Calculated properties

Calculations on TaPt$_2$B (Pnma) with r²SCAN yield a volume of 13.6 Å³ per atom. With r²SCAN, we obtain for CrSi$_3$ (Fmmm) a volume of 13.0 Å³ per atom. Calculations on Hf2VN4 (P63/mmc) with r²SCAN yield a volume of 11.6 Å³ per atom. Calculations on Ni$_2$SiTe$_4$ (R3m) with r2SCAN+rVV10 yield a volume of 22.3 Å³ per atom. Calculations on Cu$_2$CTe$_3$ (P-3m1) with r2SCAN+rVV10 yield a volume of 24.4 Å³ per atom. With r²SCAN, we obtain for Ti$_3$CdB$_4$ (P-6m2) a volume of 11.2 Å³ per atom. With LAK, we obtain for CrRuO4 (I41md) a volume of 10.5 Å³ per atom. With r2SCAN+U, we obtain for SrLa2CoO6 (P2/m) a volume of 15.1 Å³ per atom.